DFT results

Within DFT (r2SCAN), tetragonal TaRhCoCd [I4̄m2] (fixed TaRhCoZn cell) is found to have a density of electronic states g(E) within roughly 0.2 eV on either side of the Fermi level of 0.355 states/eV per atom, a ⟨v_F⟩ of 5.413 10⁵ m/s and a largest on-site spin moment of 0.002 μ_B.
tetragonal Ni₅GaP [P4/mmm] (fixed Pd₅GaP cell) was studied in DFT-PBEsol, where its density of electronic states g(E) within roughly 0.2 eV on either side of the Fermi level equals 0.357 states/eV per atom, its G_Hill equals 35.95 GPa, its E_Hill equals 82.22 GPa, its C11 equals 89.08 GPa, its C12 equals 30.64 GPa and its C13 equals 7.93 GPa.
LiMgBi [Cmcm] was studied in r2SCAN+rVV10, where its density of electronic states g(E) within roughly 0.2 eV on either side of the Fermi level equals 0.404 states/eV per atom.
CdNi5 [P-62m] was studied in WC, where its density of electronic states g(E) within roughly 0.2 eV on either side of the Fermi level equals 1.481 states/eV per atom, its electron spin polarization in an energy window around E_F equals -68.91 % and its largest on-site spin moment equals 0.527 μ_B.
Pt3Te2 [R32] (+1.5% biaxial strain in the (11-20) plane) was studied in DFT-PBEsol, where its density of electronic states g(E) within roughly 0.2 eV on either side of the Fermi level equals 0.314 states/eV per atom, its strain energy per atom equals 4.588 meV atom⁻¹ and its average in-plane stress (tensile positive) equals 2.355 GPa.
Within rMS-RPBEl, hexagonal YPt₂Pb [P6₃/mmc] is found to have a density of electronic states g(E) within roughly 0.2 eV on either side of the Fermi level of 0.503 states/eV per atom.
tetragonal YCu₂GeP [I4mm] was studied in PBEsol+U+SOC, where its density of electronic states g(E) within roughly 0.2 eV on either side of the Fermi level equals 0.447 states/eV per atom.
monoclinic NiAu₂ [C2/m] (at p = 16 GPa) was studied in DFT (r2SCAN), where its density of electronic states g(E) within roughly 0.2 eV on either side of the Fermi level equals 0.554 states/eV per atom, its electron spin polarization in an energy window around E_F equals -47.07 % and its largest on-site spin moment equals 0.554 μ_B.